At the DFT (PBEsol) level, the (110) face of Ni4Rh [I4/mmm, No. 139] (5.4 Å slab) shows a WF of 5.02 eV.
At the HSE12s level, the (100) face of AsCuGa2Te2 [I-4m2, No. 119] (10.4 Å slab) shows an E_vac − E_CBM of 3.99 eV.
According to r2SCAN meta-GGA, the (110) face of CoIn2Sc3 [P4/mmm, No. 123] (4.5 Å slab) has a net magnetization of 0.02 μ_B/atom.
At the r2SCAN+D3(BJ)-ATM+SOC level, the (11-20) face of CaHg2 [P6/mmm, No. 191] (9.8 Å slab) (remark: doubtful) shows a near-Fermi-level density of states (DOS, window half-width ≈ 0.2 eV) of 0.630 states/eV per atom.
According to DFT (PBEsol), NiSn2 [Pnma] has a volume of 19.6 A^3/atom.
At the DFT (PBEsol) level, ferroelectric LiO3Ta shows an elastic tensor component C44 of 97.94 GPa, a ν_H of 0.219, a polycrystalline P-wave velocity of 5.846 km/s, a polycrystalline shear wave velocity of 3.507 km/s and a Debye temperature from elastic constants of 527.1 K. Measurements on LiO3Ta (R3c) find a C44 of 94 GPa (trigonal, single crystal, constant electric field), a Poisson's ratio of 0.207 (trigonal, 298 K, Hill average of measured adiabatic single-crystal elastic constants), a longitudinal speed of sound of 6.19 km/s (acoustic velocity for backward Brillouin scattering), a transverse speed of sound of 3.6 km/s and a Debye temperature of 452 K (single crystal, diffraction).
According to r2SCAN meta-GGA, the Cr_Al defect in Al6Ge5 [R-3c, No. 167] (site fraction 1/24) has a unit cell dimension a of 11.46 Å, a cell parameter along the c axis of 11.66 Å, an average nearest-neighbor distance at the 5-coordinate dopant site of 2.692 Å and a relative change in volume per atom of -0.221 %.
At the HSE12 level, the (110) face of MoNb4 [I4/m, No. 87] (5.1 Å slab) shows a WF of 3.86 eV.
According to optPBE-vdW, the (001) face of IrO4Sc [P21/c, No. 14] (7.0 Å slab) has an E_vac − E_CBM of 5.87 eV.
At the vdW-DF2 level, the Se_S[0] defect (site 3 of 3) in GaIn5S3Se3 [P1, No. 1] (vs. pure elements, 36 atoms/cell) (remark: doubtful: it includes the strain energy of another functional's geometry) shows a formation enthalpy of 0.38 eV.
According to r2SCAN meta-GGA, the (10-10) surface of SrIrZn2 [P63/mmc] (7.4 Å film) has an average distance from each atom to its closest neighbor of 2.675 Å, a vertical distance between the film's topmost and bottommost nuclei of 6.008 Å and a smallest interatomic separation of 2.505 Å.
According to TPSSh, As2S3 [C2/m, No. 12] has a calculated energy band gap of 1.40 eV. Experimentally, As2S3 (amorphous) has an optical gap of 2.4 eV (298 K, Tauc gap, approximate, optical absorption).